First-principles data

We ran r2SCAN+rVV10 on the reaction NH2(g) + H* → NH3(g) (abstraction by a radical) at a surface Si atom on 4H-SiC(0001) covered by adsorbed hydrogen (cell area 0.98 nm²) and found that its transition-state shift in the cell's outward dipole with respect to the surface before the reaction step is -0.08 e Å and its change in outward dipole moment per cell from the pre-reaction to the post-reaction surface (any gaseous product removed) is -0.02 e Å.
We ran r2SCAN+rVV10 on the etch step (*N)2SiF2 + HF(g) + NH3(g) → (*N)SiF3 + *NH + NH3(g) (HF breaking the Si-N back bond, with NH3 as the proton's relay; once the site has reacted with 1 HF; the site also has a dative bond to *NH2) on β-Si₃N₄(0001) with a mixed termination of 6.0 OH nm⁻² and 6.0 NH nm⁻² (cell area 1.50 nm²) (remark: the surface is metastable, as it has a lower form) and found that its change in outward dipole moment per cell after the reaction step and removal of any gaseous product, relative to the surface before the step is 0.16 e Å.
We ran r2SCAN+rVV10 on the etch step (*Ge)2(*GeH)GeH + HCl(g) → (*Ge)2(*GeH)GeCl + H2(g) (HCl replacing H) on Ge(100)-(2×1), with one H on each dimer atom (1.28 nm² cell) and found that its difference in outward supercell dipole between the transition state and the starting surface (TS minus surface) is -0.15 e Å, its net charge on the reacting Ge atom at the transition state from Hirshfeld population analysis is 0.15 e, its net charge on the reacting Cl atom at the transition state from Hirshfeld population analysis is -0.27 e and its change in outward dipole moment per cell after the reaction step and removal of any gaseous product, relative to the surface before the step is -0.22 e Å.
We ran r2SCAN+rVV10 on the etch step (*Si)2(*SiF)SiF + NH3(g) → (*Si)2(*SiF)Si(NH2) + HF(g) (NH3 replacing F) on Si(100)-(2×1), with one F on each dimer atom (1.18 nm² cell) and found that its change in outward dipole moment per cell after the reaction step and removal of any gaseous product, relative to the surface before the step is 0.37 e Å.
When the etch step (*O)3SiCl + HCl(g) → (*O)2SiCl2 + *OH (HCl breaking the Si-O back bond) on amorphous SiO2 with 4.1 OH per nm² (at the Si that starts bonded to O at 1.61, O at 1.62, O at 1.64 and Cl at 2.04 Å, whose 1.64 Å bond breaks, 1.45 nm² cell) is calculated with r2SCAN+rVV10 (remark: one patch of a glass that a learned potential made; one site of one small amorphous model; the reference surface relaxed to a lower form; the surface is metastable, as it has a lower form), the change in outward dipole moment per cell from the initial surface to the adsorbed products is 0.00 e Å.
We ran r2SCAN+rVV10 on the etch step (*Ge)2(*GeH)Si(OH) + H2O(g) → (*Ge)(*GeH)Si(OH)2 + *GeH (H2O breaking the Si-Ge back bond) on (2×1)-reconstructed Si₀.₅Ge₀.₅(100) surface with each dimer atom terminated by one hydrogen atom (Si center, neighbors before reaction O (1.66 Å), Ge (2.39 Å), Ge (2.39 Å) and Ge (2.46 Å), scission of the 2.39 Å bond, 1.22 nm² cell) (remark: one random arrangement of the alloy) and found that its difference in outward supercell dipole between the transition state and the starting surface (TS minus surface) is 0.16 e Å, its net charge on the reacting Ge atom at the transition state from Hirshfeld population analysis is -0.10 e, its net charge on the reacting Si atom at the transition state from Hirshfeld population analysis is 0.28 e, its net charge on the reacting O atom at the transition state from Hirshfeld population analysis is -0.13 e, its net charge on the reacting H atom at the transition state from Hirshfeld population analysis is 0.10 e and its change in outward dipole moment per cell from the initial surface to the adsorbed products is -0.02 e Å.
When a neutral Bi atom on Si's site in H-passivated Si(001)-2×1 (cell area 2.36 nm²) is calculated with r2SCAN+rVV10, the change in the cell's outward dipole (with Bi in the second atomic layer, from the slab with Bi in the ninth atomic layer) is 0.13 e Å, the change in the cell's outward dipole (with Bi in the third atomic layer (between the dimer rows), from the slab with Bi in the ninth atomic layer) is 0.23 e Å, the change in the cell's outward dipole (with Bi in the third atomic layer (under a dimer row), from the slab with Bi in the ninth atomic layer) is 0.21 e Å, the change in the cell's outward dipole (with Bi in the fourth atomic layer (between the dimer rows), from the slab with Bi in the ninth atomic layer) is 0.23 e Å, the change in the cell's outward dipole (with Bi in the fourth atomic layer (under a dimer row), from the slab with Bi in the ninth atomic layer) is 0.29 e Å and the change in the cell's outward dipole (with Bi in the sixth atomic layer, from the slab with Bi in the ninth atomic layer) is 0.13 e Å.
We ran r2SCAN+rVV10 on the reaction PH2C(CH3)3(g) → PHC(CH3)3* + H* (dissociative adsorption; PHC(CH3)3 goes to the In atom and H to the P atom) at two top atoms that surface each other across a trough (bare In and bare P) on clean (110) InP (cell area 1.47 nm²) and found that its transition-state shift in the cell's outward dipole with respect to the surface before the reaction step is 0.35 e Å and its change in the cell's outward dipole (with the products adsorbed, from the surface before the step) is 0.16 e Å.